First-principles data

[r2SCAN+SOC] cubic SmN [Fm-3m, cubic] (remark: The undoped crystal's own electrons and holes change the coefficient by 10 μV/K or more up to 10¹⁹ per cm³ at 300 K, up to 10²⁰ at 600 K and up to 10²⁰ at 900 K, and the second set's often at heavier doping and lower temperature too. Those values, of which some even have their sign reversed, hang on the gap, and on giving electrons and holes the same relaxation time. r2SCAN usually makes a gap too narrow. In the DFT code and without spin-orbit coupling, HSE06 gives these bands a gap of 0.65 eV): undoped Seebeck coefficient with scattering by density of states (300 K) = -293 μV/K, undoped Seebeck coefficient with scattering by density of states (600 K) = -184 μV/K, undoped Seebeck coefficient with scattering by density of states (900 K) = -145 μV/K
[r2SCAN+SOC] Cu2GeO3 [Cc] (remark: The undoped crystal's own electrons and holes change the coefficient by 10 μV/K or more up to 10¹⁸ per cm³ at 300 K, up to 10²⁰ at 600 K and up to 10²¹ at 900 K, and the second set's often at heavier doping and lower temperature too. Those values, of which some even have their sign reversed, hang on the gap, and on giving electrons and holes the same relaxation time. r2SCAN usually makes a gap too narrow. HSE06 gives these bands a gap of 1.53 eV): undoped Seebeck coefficient with scattering by density of states (300 K) = -542 μV/K, undoped Seebeck coefficient with scattering by density of states (600 K) = -290 μV/K, undoped Seebeck coefficient with scattering by density of states (900 K) = -208 μV/K
[HSE06] hexagonal TmAgSn [P63mc, hexagonal]: undoped Seebeck coefficient with scattering by density of states (300 K) = 4 μV/K, undoped Seebeck coefficient with scattering by density of states (600 K) = 8 μV/K, undoped Seebeck coefficient with scattering by density of states (900 K) = 10 μV/K
[HSE06+SOC] monoclinic YAg2SbS4 [P2/m, monoclinic]: undoped Seebeck coefficient with scattering by density of states (600 K) = 64 μV/K, undoped Seebeck coefficient with scattering by density of states (900 K) = -22 μV/K
[r2SCAN+SOC] β-Na2S2 [P63/mmc]: undoped Seebeck coefficient with scattering by density of states (900 K) = -868 μV/K
[r2SCAN+SOC] HoMgIn [P-62m] (remark: The undoped crystal's own electrons and holes change the coefficient by 10 μV/K or more up to 10²⁰ per cm³ at 300 K, up to 10²¹ at 600 K and up to 10²¹ at 900 K, and the second set's often at heavier doping and lower temperature too. Those values, of which some even have their sign reversed, hang on the overlap, and on giving electrons and holes the same relaxation time. r2SCAN can close a real gap. In the DFT code and without spin-orbit coupling, HSE06 gives these bands no gap): undoped Seebeck coefficient with scattering by density of states (300 K) = 4 μV/K, undoped Seebeck coefficient with scattering by density of states (600 K) = 7 μV/K, undoped Seebeck coefficient with scattering by density of states (900 K) = 6 μV/K
[r2SCAN+SOC] anti-CdCl2-type Cs2O: undoped Seebeck coefficient with scattering by density of states (900 K) = -878 μV/K
[r2SCAN+SOC] Sn4TeS3 [Pm] (remark: The undoped crystal's own electrons and holes change the coefficient by 10 μV/K or more up to 10¹⁸ per cm³ at 600 K and up to 10¹⁹ at 900 K, and the second set's often at heavier doping and lower temperature too. Those values hang on the gap, and on giving electrons and holes the same relaxation time. r2SCAN usually makes a gap too narrow. HSE06 gives these bands a gap of 0.67 eV): undoped Seebeck coefficient with scattering by density of states (300 K) = 116 μV/K, undoped Seebeck coefficient with scattering by density of states (600 K) = 244 μV/K, undoped Seebeck coefficient with scattering by density of states (900 K) = 223 μV/K